Computed values

| compound | space group | case | functional | remark | result |
|---|---|---|---|---|---|
| Mo<sub>2</sub>S<sub>3</sub>Se | - | nanosheet, +1.5% uniaxial strain along the shortest lattice vector | PET-OMat-S (machine-learned potential) | - | strain energy 2.205 meV/atom; σ<sub>2D</sub> (uniaxial, tensile positive) 1.552 N/m |
| cubic perovskite LaAlO<sub>3</sub> | - | under biaxial strain of +4.5% in the (111) plane, other dimensions fixed | PET-MAD-S 1.6 (machine-learned potential) | - | strain energy 59.93 meV/atom; mean biaxial stress (tension positive) 17.90 GPa |
| Li<sub>6</sub>O<sub>2</sub>ClBr | P4/mmm | ε<sub>biax</sub> = +1% in the (001) plane | DFT-PBEsol | - | strain energy 0.758 meV/atom; mean biaxial stress (tension positive) 1.047 GPa |
| Rh3PtNi2Al6 | P4mm | -2.25% biaxial strain in the (001) plane, other dimensions held | PET-OMat-S (machine-learned potential) | - | strain energy 16.75 meV/atom; mean biaxial stress (tension positive) -9.569 GPa |
| Mg<sub>2</sub>ZnO<sub>3</sub> | I4/mmm | ε<sub>biax</sub> = +0.75% in the (001) plane | DFT-PBEsol | - | strain energy 0.871 meV/atom; mean biaxial stress (tension positive) 2.164 GPa |
| KH2PO3Te | Cm | -1.2% uniaxial strain along [010] | DFT-PBEsol | - | strain energy 0.360 meV/atom; uniaxial stress (tension positive) -0.527 GPa |
| SiSn | R-3m | ε<sub>biax</sub> = +1% in the (11-20) plane | PET-OMat-S (machine-learned potential) | - | strain energy 2.100 meV/atom; mean biaxial stress (tension positive) 1.155 GPa |
| ScZnInO4 | R3m | -2.4% uniaxial strain along [11-20] | r2SCAN+rVV10 | - | strain energy 3.480 meV/atom; uniaxial stress (tension positive) -3.746 GPa |
| NbTi<sub>2</sub>Si<sub>6</sub> | C222 | +0.75% [010] uniaxial strain | PET-OMAD-S (machine-learned potential) | - | strain energy 0.620 meV/atom; uniaxial stress (tension positive) 1.886 GPa |
| ZrVW | Imma | under biaxial strain of +2.4% in the (010) plane, other dimensions fixed | PET-OMAD-S (machine-learned potential) | - | strain energy 21.13 meV/atom; mean biaxial stress (tension positive) 7.793 GPa |
| mixed-valence perovskite CsAuCl<sub>3</sub> | - | +2.4% [001] uniaxial strain | DFT-PBE | - | strain energy 1.191 meV/atom; uniaxial stress (tension positive) 0.468 GPa |
| ZnCdO<sub>2</sub> | P4/mmm | ε<sub>biax</sub> = +3.6% in the (100) plane | MACE-MPA-0 (machine-learned potential) | - | strain energy 20.79 meV/atom; mean biaxial stress (tension positive) 7.421 GPa |
| Si<sub>7</sub>Ge | P-43m | ε<sub>biax</sub> = -2.4% in the (001) plane | PET-MAD-S 1.6 (machine-learned potential) | - | strain energy 11.02 meV/atom; mean biaxial stress (tension positive) -3.730 GPa |
| Si | Ia-3 | under biaxial strain of +3% in the (001) plane, other dimensions fixed | EDIP (force field) | - | strain energy 27.00 meV/atom; mean biaxial stress (tension positive) 7.593 GPa |
| Pt2Ni2GeSi3 | Pm | +2% biaxial strain in the (100) plane, other dimensions held | MACE-MPA-0 (machine-learned potential) | - | strain energy 10.46 meV/atom; mean biaxial stress (tension positive) 5.562 GPa |
| MoSSe | - | nanosheet, biaxially strained in plane by -1.5% | SCAN | - | strain energy 6.747 meV/atom; avg. in-plane σ<sub>2D</sub> (tension > 0) -2.484 N/m |
| Co<sub>9</sub>Cu<sub>5</sub> | P3m1 | ε<sub>biax</sub> = -2.4% in the (0001) plane | MEAM (force field) | - | strain energy 14.67 meV/atom; mean biaxial stress (tension positive) -9.060 GPa |
| GeSi<sub>2</sub>N<sub>4</sub> | Pm | -1% [001] uniaxial strain | PET-OMAD-S+D3(BJ) (machine-learned potential) | - | strain energy 0.897 meV/atom; uniaxial stress (tension positive) -2.540 GPa |
| LaMn<sub>2</sub>Si<sub>2</sub> | I4/mmm | ε<sub>biax</sub> = -3% in the (001) plane | PET-OMat-S (machine-learned potential) | - | strain energy 16.30 meV/atom; mean biaxial stress (tension positive) -5.221 GPa |
| beta-LiAl | Fd-3m | -1.5% biaxial strain in the (001) plane | SevenNet-l3i5 (machine-learned potential) | - | strain energy 1.225 meV/atom; mean biaxial stress (tension positive) -0.813 GPa |
| zinc-blende InAs | F-43m | +1.2% biaxial strain in the (111) plane | PW91 | doubtful: it includes the strain energy of another functional's geometry | strain energy -3.674 meV/atom |
| GaAl<sub>3</sub>N<sub>4</sub> | Pm | +2.4% [100] uniaxial strain | PET-OMAD-S (machine-learned potential) | - | strain energy 5.637 meV/atom; uniaxial stress (tension positive) 7.103 GPa |
| TiSn<sub>3</sub>O<sub>8</sub> | Immm | -4.5% [100] uniaxial strain | PET-MAD-S 1.6 (machine-learned potential) | - | strain energy 26.64 meV/atom; uniaxial stress (tension positive) -16.50 GPa |
| Co<sub>2</sub>NiCu<sub>2</sub> | P3m1 | +1.5% [0001] uniaxial strain | EAM (force field) | - | strain energy 1.912 meV/atom; uniaxial stress (tension positive) 3.558 GPa |
| ScBi<sub>2</sub>FeO<sub>6</sub> | R3 | ε<sub>biax</sub> = +3% in the (0001) plane | SevenNet-l3i5 (machine-learned potential) | - | strain energy 18.89 meV/atom; mean biaxial stress (tension positive) 7.233 GPa |
| Al<sub>2</sub>O<sub>3</sub> | R-3 | strained +4.5% in shear between [1-100] and [0001] | PET-OMat-S (machine-learned potential) | - | strain energy 5.304 meV/atom; tangential stress 4.028 GPa |
| Ta3NbS8 | Pmm2 | +0.5% biaxial strain in the (010) plane | PBE+D3(BJ) | - | strain energy 0.554 meV/atom; mean biaxial stress (tension positive) 1.247 GPa |
| ScPb<sub>2</sub>NbO<sub>6</sub> | Amm2 | ε<sub>biax</sub> = -3% in the (100) plane | MACE-MPA-0 (machine-learned potential) | - | strain energy 13.64 meV/atom; mean biaxial stress (tension positive) -5.527 GPa |
| LaPt2Si | R-3m | +1% uniaxial strain along [11-20] | PET-MAD-S 1.6 (machine-learned potential) | - | strain energy 1.010 meV/atom; uniaxial stress (tension positive) 1.589 GPa |
| Cu<sub>3</sub>Al | Pmmn | ε<sub>biax</sub> = -1% in the (001) plane | EAM (force field) | doubtful: it relaxed to a cell whose proportions differ from the given one's by over 8% | strain energy 2.177 meV/atom; mean biaxial stress (tension positive) -2.962 GPa |
| Ti<sub>4</sub>MoN<sub>5</sub> | R-3m | +3% [0001] uniaxial strain | PET-OMAD-S (machine-learned potential) | - | strain energy 6.255 meV/atom; uniaxial stress (tension positive) 7.378 GPa |
| CuAlCr4S8 | F-43m | +0.5% biaxial strain in the (111) plane | MACE-MPA-0 (machine-learned potential) | - | strain energy 0.460 meV/atom; mean biaxial stress (tension positive) 0.831 GPa |